SnZnS₂ in P4mm (at a pressure of 2 GPa) was studied in r2SCAN+rVV10 (remark: doubtful), where its mean density of states in a window of roughly ±0.4 eV centred on EF equals 0.160 states/eV per atom.